Task: estimate the PBEsol result for a neutral Cu-site vacancy in BaCuO2 (barium cuprate) in P3121 (periodic cell with 36 atoms).
Answer: electronic density of states near the Fermi level (within about 0.4 eV) 0.584 states/eV per atom

Task: estimate the HSE12s result for a Cd dopant on a Ga site in Hf6RuGa2 in P-62m (1 out of 6).
Answer: electronic density of states near the Fermi level (within about 0.4 eV) 0.835 states/eV per atom

Q: What does BLYP give for Fe2Co2Pd4As3P in Fmm2?
A: The electronic density of states near the Fermi level (within about 0.4 eV) is 0.838 states/eV per atom.

Task: estimate the HSE06 result for Au8ZnAl2 in P-1.
Answer: electronic density of states near the Fermi level (within about 0.4 eV) 0.208 states/eV per atom

Q: What does TPSS give for PbNbO3 in Pm-3m?
A: The electronic density of states near the Fermi level (within about 0.4 eV) is 0.397 states/eV per atom.

Q: What does vdW-DF-cx give for a neutral Si vacancy (next to 8 Mo and 2 Si) in TaVMo8Si6 in C2 (32-atom cell)?
A: The electronic density of states near the Fermi level (within about 0.4 eV) is 0.668 states/eV per atom.

Q: What does PBEsol+SOC give for Zr2VCN2 in P3m1?
A: The electronic density of states near the Fermi level (within about 0.4 eV) is 0.435 states/eV per atom.

Task: estimate the LDA result for Sc3Cu7Zn2 in R-3m.
Answer: electronic density of states near the Fermi level (within about 0.4 eV) 0.698 states/eV per atom

Task: estimate the r²SCAN+SOC result for BaPdGeSi2 in I4mm.
Answer: electronic density of states near the Fermi level (within about 0.4 eV) 0.332 states/eV per atom

Q: What does MS-PBEl give for Au substituting for Mg in Mg2Pt9Ag in P4/mmm (1 in 8)?
A: The electronic density of states near the Fermi level (within about 0.4 eV) is 0.766 states/eV per atom.

Task: estimate the PBEsol result for Rh5Ge7 in I4mm.
Answer: electronic density of states near the Fermi level (within about 0.4 eV) 0.413 states/eV per atom

Task: estimate the r²SCAN+D3(BJ) result for a S dopant on a Se site in 1T-vanadium diselenide (1 out of 18) (remark: doubtful: the cells may differ in a second way, such as a distortion that only some of them made, so their differences needn't come from the stated change).
Answer: electronic density of states near the Fermi level (within about 0.4 eV) 0.465 states/eV per atom, DOS spin polarization near EF 70.52 %, total spin moment per cell 9.793 μB and maximum local spin moment 1.327 μB

Task: estimate the HSE06 result for a neutral Zr vacancy (site 1 of 3) in Zr2S3 in C2/m (30-atom cell).
Answer: electronic density of states near the Fermi level (within about 0.4 eV) 0.310 states/eV per atom

Task: estimate the PBEsol result for a neutral Rh-site vacancy in LaRh2Zn3 in P6/mmm (periodic cell with 36 atoms).
Answer: electronic density of states near the Fermi level (within about 0.4 eV) 0.543 states/eV per atom

Q: What does HSE06 give for a Ta dopant on a Ru site in CsCl-type ruthenium aluminide (1 out of 16)?
A: The electronic density of states near the Fermi level (within about 0.4 eV) is 0.393 states/eV per atom.

Q: What does r²SCAN-L give for Mg7PbGe4 in Cm (two widely spaced dopants)?
A: The electronic density of states near the Fermi level (within about 0.4 eV) is 0.240 states/eV per atom.

Q: What does PBEsol give for ordered CsRbK0.5Na0.5As in P3m1?
A: The electronic density of states near the Fermi level (within about 0.4 eV) is 0.602 states/eV per atom and the enthalpy of mixing ΔH_mix from the P-6m2 end members Rb4KNaAs2 and Cs4KNaAs2 is 5.730 meV atom⁻¹.

Task: estimate the r²SCAN result for RuCo2Ni3Al6 in Pmm2.
Answer: electronic density of states near the Fermi level (within about 0.4 eV) 0.329 states/eV per atom, DOS spin polarization near EF 13.81 %, VRH shear modulus G 108.2 GPa, E_VRH 271.2 GPa, maximum local spin moment 0.946 μB and Poisson's ratio (Voigt–Reuss–Hill average) 0.253

Q: What does PBEsol give for a neutral Ge-site vacancy (site 3 of 4) in ordered PtNiGe1.25Si0.75 in Cm (periodic cell with 32 atoms)?
A: The electronic density of states near the Fermi level (within about 0.4 eV) is 0.329 states/eV per atom.

Task: estimate the r²SCAN result for a Ni dopant on a Fe site in FePd6In in P4/mmm (1 out of 4).
Answer: electronic density of states near the Fermi level (within about 0.4 eV) 0.732 states/eV per atom, DOS spin polarization near EF -22.89 %, total spin moment per cell 15.69 μB and maximum local spin moment 3.595 μB

Q: What does PBEsol give for a neutral Sb-on-Sc antisite (14-fold site) in Sc5Sn2Sb in I4/mcm (32-atom cell) (remark: doubtful: the average over energy may be far from the value at the Fermi level itself, and can even change the other way)?
A: The electronic density of states near the Fermi level (within about 0.4 eV) is 1.021 states/eV per atom.

Q: What does PBEsol give for Pd15SeTe16 in P-3m1?
A: The electronic density of states near the Fermi level (within about 0.4 eV) is 0.518 states/eV per atom.

Task: estimate the r²SCAN+SOC result for a Mg dopant on an In site (site 1 of 2) in Sc12In3Sn in P4/mmm (1 out of 6).
Answer: electronic density of states near the Fermi level (within about 0.4 eV) 1.443 states/eV per atom

Task: estimate the PBEsol result for a Ta dopant on a Zr site (site 3 of 3) in Zr5Ru6Al in C2/m (1 out of 10).
Answer: electronic density of states near the Fermi level (within about 0.4 eV) 0.273 states/eV per atom